Task: estimate the PBE result for the (010) surface of BaScGeSi in Amm2 (4.3 Å film).
Answer: average DOS within approximately ±0.2 eV of the Fermi level 1.282 states/eV per atom

Task: estimate the PBEsol result for the (001) surface of rutile VO2 (4.2 Å thick).
Answer: average DOS within approximately ±0.2 eV of the Fermi level 0.365 states/eV per atom, spin polarization ratio near the Fermi energy 97.36 % and largest local magnetic moment (spin contribution) 0.761 μB